Simulation summary

Within HSE06, tetragonal (P42/nmc) HfO2 co-doped with Y on 6.25% and Sc on 6.25% of the cation sites, with compensating vacancies on 3.12% of the O sites (σ = 0, single SQS configuration, Hf28Y2Sc2O62) (remark: not checked against measurements; the tetragonal cell is distorted, and is tetragonal only on average) is found to have a pseudocubic short-axis length of 5.101 Å, a bpc (apc ≤ bpc ≤ cpc) of 5.105 Å and a max(apc, bpc, cpc) of 5.135 Å.
Within r2SCAN+rVV10, Si-doped monoclinic HfO2 (P21/c, 12.5% of cation sites) with the dopants successively filling adjacent cation planes perpendicular to the a axis of the polar phase (variable-cell relaxation to zero stress, Hf28Si4O64 supercell) (remark: not checked against measurements) is found to have a pseudocubic short-axis length of 5.057 Å, a bpc (apc ≤ bpc ≤ cpc) of 5.109 Å and a max(apc, bpc, cpc) of 5.283 Å.